Formula, Symmetry, Case, Theory, Remark, Substitutional energy [eV]
Ag3Cu2NiSn2, P-4m2, "Au substituting for Ni, 1 in 4", BEEF-vdW, doubtful: it includes the strain energy of another functional's geometry, -0.26
CsMg2Zn2As3, "Pmmm, No. 47", "Au on the Zn site (Au_Zn), 1 out of 8", DFT-PBEsol, -, 0.55
LaCuIrGe2, "I-4m2, No. 119", "Pd on the Ir site (Pd_Ir), 1 out of 5", r2SCAN+rVV10, -, -0.55
CaCu2O3, "Pmmn, No. 59", "Ga on the Cu site (Ga_Cu), 1 out of 16", SevenNet-0 (machine-learned potential), -, -2.25
auricupride (AuCu3), -, "Pt on the Au site (Pt_Au), 1 out of 8", N12, doubtful, -0.57
RbTlBr3, "R-3, No. 148", "Sn on the Tl site (Sn_Tl) (site 1 of 2), 1 out of 6", DFT-PBEsol, -, -0.63
SnPtSe4, "C2/m, No. 12", "As on the Se site (As_Se) (next to 2 Pt and 1 Sn), 1 out of 24", HSE06+D3(BJ), -, 1.10
wolframite-type ScNbO4, "P2/c, No. 13", "Li on the Sc site (Li_Sc), 1 out of 8", DFT (r2SCAN), -, 9.37
Zr2TiMo3N6, "P312, No. 149", "P on the N site (P_N), 1 out of 18", TM, doubtful: it includes the strain energy of another functional's geometry, 2.33
CsNaTiO3, "Cmcm, No. 63", "H on the O site (H_O) (6-fold site), 1 out of 18", hybrid DFT (HSE06), -, 4.91
Ge2N2O, "Cm, No. 8", "Ir on the Ge site (Ir_Ge), 1 out of 12", DFT (LDA), doubtful: it includes the strain energy of another functional's geometry, 5.03
Ta4NbV3C8, Pmm2, "B substituting for C (site 4 of 6), 1 in 16", hybrid DFT (HSE06), -, 0.10
MgCo2B2, "I4/mmm, No. 139", "Li on the Mg site (Li_Mg), 1 out of 5", DFT-PBEsol, -, 0.60
SiC2N4, "Pn-3m, No. 224", "Ir on the Si site (Ir_Si), 1 out of 8", DFT-PBEsol, -, 8.10
Pd6SnBi2, Cm, "Al substituting for Sn, 1 in 4", BEEF-vdW, doubtful: it includes the strain energy of another functional's geometry, -0.39
TaRhP, "Pnma, No. 62", "Sb on the P site (Sb_P), 1 out of 8", hybrid DFT (HSE06), -, 2.31
L12 NbRu3, Pm-3m, "Hf substituting for Nb, 1 in 8", hybrid DFT (HSE06), -, -0.09
In6AlP7, C2, "Si substituting for In (site 3 of 3), 1 in 12", hybrid DFT (HSE06), doubtful: it includes the strain energy of another functional's geometry, 1.68
MgHf2Ga9, "P4/mmm, No. 123", "Ta on the Hf site (Ta_Hf), 1 out of 8", DFT-PBEsol, -, 1.31
SrIrZnO5, "C2/c, No. 15", "Cd on the Zn site (Cd_Zn), 1 out of 4", DFT (r2SCAN), -, 1.33
Sr2ScPd7P3, "I-4m2, No. 119", "Y on the Sr site (Y_Sr), 1 out of 4", DFT-PBEsol, -, -0.88
rocksalt ScN, "Fm-3m, No. 225", "Zr on the Sc site (Zr_Sc), 1 out of 16", SevenNet-l3i5 (machine-learned potential), -, -0.01
LiSbF6, "R-3, No. 148", "Hg on the Li site (Hg_Li), 1 out of 4", PBEsol+D3(BJ), doubtful: it includes the strain energy of another functional's geometry, 5.78
BaPt4Si4, "I4/m, No. 87", "La on the Ba site (La_Ba), 1 out of 4", vdW-DF, doubtful: it includes the strain energy of another functional's geometry, 0.48
TaNbCo3Cu, "Amm2, No. 38", "W on the Ta site (W_Ta), 1 out of 6", hybrid DFT (HSE06), "doubtful: the cells may differ in a second way, such as a distortion that only some of them made, so their differences needn't come from the stated change", 0.30
ST12 Ge, -, "substitutional Pd dopant (Pd_Ge) (site 1 of 2), 1 out of 48", SevenNet-l3i5 (machine-learned potential), -, 0.09
chalcopyrite AgAlS2, -, "B on the Al site (B_Al), 1 out of 10", MS0, doubtful: it includes the strain energy of another functional's geometry, 2.52
LaPd4P2, "P4_2/mnm, No. 136", "As on the P site (As_P), 1 out of 8", hybrid DFT (HSE06), -, 0.19
CsCu3S2, P-3m1, "Se substituting for S, 1 in 12", hybrid DFT (HSE06), -, 0.22
Zr5TaSb2, "C2/c, No. 15", "P on the Sb site (P_Sb), 1 out of 8", BEEF-vdW, doubtful: it includes the strain energy of another functional's geometry, -0.44
NiAs-type AlP, P63/mmc, "Sn substituting for Al, 1 in 36", MS-PBEl, doubtful: it includes the strain energy of another functional's geometry, 1.67
CdHg3ZnSe5, Imm2, "Cl substituting for Se (site 4 of 5), 1 in 15", DFT-PBEsol, -, -0.04